Computed values

Within HISS, Sn on Ga's site near the interface of amorphous SiO2 on amorphous InGaZnO4 (model 2) (4.8 Å into the amorphous InGaZnO4 from interface 1, at a site bonded to 5 O) (remark: one site in one model; shallow levels aren't counted) is found to have a stable charge across the gap of amorphous InGaZnO4 of 1 e.